Simulation summary

Crystal, Symmetry, System, Functional, Result
Al2GeO5, I4_1/amd, -, DFT-r2SCAN, density 4.00 g/cm³; energy relative to competing phases 83 meV atom⁻¹; cohesive energy 5.82 eV atom⁻¹
RbTaS5, P2_1/c, (101) surface plane, DFT-r2SCAN, E_surf 0.17 J/m^2
Rb4MgF6, R-3c, -, r²SCAN+rVV10, density 3.96 g/cm³; energy relative to competing phases 30 meV atom⁻¹; cohesive energy 4.16 eV atom⁻¹
Mn14FeGa, Cmmm, (010) surface plane, DFT-r2SCAN, E_surf 1.53 J/m^2